## V4Mo3Ru (P4/mmm)
DFT-r2SCAN results
number of electrons in occupied 3d states per V atom: 3.8
mean energy of the filled vanadium 3d states measured from the Fermi level: -1.98 eV
number of electrons in occupied 4d states per Mo atom: 5.4
mean energy of the filled molybdenum 4d states measured from the Fermi level: -2.39 eV
number of electrons in occupied 4d states per Ru atom: 7.3
mean energy of the filled ruthenium 4d states measured from the Fermi level: -3.12 eV

## ZrTiCuZn (Pma2, #28)
DFT-r2SCAN results
number of electrons in occupied 3d states per Zn atom: 9.9
mean energy of the filled zinc 3d states measured from the Fermi level: -7.32 eV